{"compound": "AsS2", "space_group": "P-3m1", "method": "LDA (VWN)", "density of states within about 0.2 eV of the Fermi level [states/eV per atom]": 0.451, "mean Fermi velocity [10⁵ m/s]": 4.977}
{"compound": "Fe3Ni2", "space_group": "P4/mmm", "method": "r2SCAN", "density of states within about 0.2 eV of the Fermi level [states/eV per atom]": 0.601, "spin polarisation near the Fermi level [%]": -60.91, "largest spin moment on one atom [μB]": 3.018, "experiment": "Fe0.6Ni0.4 (alloy, Fm-3m): ordered moment = 2.44 μB (polycrystal, for Fe, 298 K, disordered, neutron scattering)"}
{"compound": "Pu2O3", "space_group": "P-3m1", "system": "under uniaxial strain of +3.6% in the [11-20] direction, other dimensions fixed", "method": "PBEsol", "remark": "doubtful", "density of states within about 0.2 eV of the Fermi level [states/eV per atom]": 1.996, "spin polarisation near the Fermi level [%]": 100, "energy relative to the unstrained cell [meV/atom]": 12.36}
{"compound": "Ir3Te4", "space_group": "R-3m", "system": "+1.6% biaxial strain in the (11-20) plane, other dimensions held", "method": "BLYP", "density of states within about 0.2 eV of the Fermi level [states/eV per atom]": 0.963}
{"compound": "ZnPbSi4N2", "space_group": "P-6m2", "method": "r2SCAN", "density of states within about 0.2 eV of the Fermi level [states/eV per atom]": 0.357}
{"compound": "HgSb2", "space_group": "P-3m1", "method": "LDA", "density of states within about 0.2 eV of the Fermi level [states/eV per atom]": 0.341, "mean Fermi velocity [10⁵ m/s]": 7.996}
{"compound": "HfTiNi2Ge4", "space_group": "P4mm", "method": "mBEEF", "density of states within about 0.2 eV of the Fermi level [states/eV per atom]": 0.666}
{"compound": "LaNi4Al", "space_group": "Cmmm", "method": "r2SCAN", "density of states within about 0.2 eV of the Fermi level [states/eV per atom]": 0.445}
{"compound": "LaRuPb", "space_group": "P4/nmm", "system": "on the lattice of LaRuGe", "method": "PBEsol", "density of states within about 0.2 eV of the Fermi level [states/eV per atom]": 0.954}
{"compound": "Ir2NbGe2", "space_group": "I4/mmm", "method": "HSE06", "density of states within about 0.2 eV of the Fermi level [states/eV per atom]": 0.298}
{"compound": "In2Sb5", "space_group": "R-3m", "method": "PBEsol", "remark": "doubtful", "density of states within about 0.2 eV of the Fermi level [states/eV per atom]": 0.520}
{"compound": "ZnRhSi2", "space_group": "P4/nmm", "system": "uniaxial strain ∥ [010]: +4.5%", "method": "mBEEF", "density of states within about 0.2 eV of the Fermi level [states/eV per atom]": 0.282}